Calculated properties

Calculations on a Cl atom (in a molecule with no bond to the surface; bonded to 3 F) of intact adsorbed ClF3 on SiO2 (amorphous, 4.1 surface OH per nm²) (coverage 0.69 per nm²) with HSE06 ΔSCF on r²SCAN+rVV10 geometries (remark: its lab check passed, but had no case like this; one small patch, and a learned potential made the glass; the surface is metastable, as it has a lower form; less sure, as electrons probably drifted into a level that the hole pulls down; a charge-transfer final state, so the main line may lie higher) yield a Cl 2p3/2 binding energy (referenced to the vacuum level of the adsorbate-free surface, calibrated to one measured line) of 211.77 eV. With r²SCAN ΔSCF on r²SCAN+rVV10 geometries, we obtain for a Cl atom (in Cl2Zr; bonded to Zr; one of 2 alike) of reacted ZrCl4 (split into Cl2Zr (on Si) and 2 × Cl (on Si)) on pristine p(2×2)-reconstructed Si(100) with buckled dimers (coverage 0.85 per nm²) (remark: its lab check passed, but had no case like this; other products may be lower) a Cl 2p3/2 binding energy (referenced to the vacuum level of the adsorbate-free surface, calibrated to one measured line) of 203.87 eV.